Calculated properties

cubic Hf3 Pt1 (Pm-3n) was studied in SevenNet-l3i5 (machine-learned potential), where its isotropic aggregate VP equals 3.592 km s⁻¹, its isotropic aggregate VS equals 1.473 km s⁻¹ and its Debye temperature from elastic constants equals 184.2 K. hexagonal Fe6 Ge4 Si2 Ti1 (P6/mmm) (ε_[1-100] = +1.5%, uniaxial) was studied in PBEsol+DMFT, where its largest persistent d-electron local moment in the paramagnet equals 0.907 μ_B, its max. instantaneous d moment equals 1.876 μ_B and its m*/m_band equals 2.161. Within PBEsol+DMFT, monoclinic Al3 Cd2 V1 Zn1 (C2/m) is found to have a calculated E_gap of 0.00 eV. orthorhombic iodine(V) fluoride (IF₅) (Cmc2₁) was studied in DFT-r2SCAN, where its calculated smallest direct gap equals 5.603 eV.